Calculated properties

Zn2SrAs2 (Pnma) was studied in HSE06, where its computed smallest direct gap equals 1.08 eV and its computed band-gap energy (incl. SOC) equals 1.00 eV.
Cs2GeO2Se (P21/c) was studied in HSE06, where its computed smallest direct gap equals 3.95 eV and its computed band-gap energy (incl. SOC) equals 3.85 eV.
Within HSE06, BiHoSe3 (Pnma) (remark: 4f levels left out) is found to have a computed smallest direct gap of 2.06 eV.
weberite-type AlZnAg2F7 was studied in HSE06, where its computed smallest direct gap equals 3.89 eV.
Within r2SCAN, SrB2O4 (Pbcn) is found to have a computed smallest direct gap of 5.74 eV.
Within HSE06+D3, In3AsSe6 (Cm) is found to have a computed smallest direct gap of 1.23 eV, a computed band-gap energy (incl. SOC) of 0.70 eV, a crystallographic density D_x of 6.27 g cm⁻³ and a decomposition energy (negative if stable) of -6 meV per atom.
NiTiTeO6 (P42nm) was studied in HSE06, where its computed smallest direct gap equals 3.82 eV, its crystallographic density D_x equals 5.72 g cm⁻³ and its decomposition energy (negative if stable) equals -19 meV per atom.
FeB2 (Pnma) was studied in HSE06, where its computed smallest direct gap equals 1.40 eV.